[r2SCAN+rVV10] Tl3Mn2ZrTe6 (C2/m): computed band-gap energy = 0.00 eV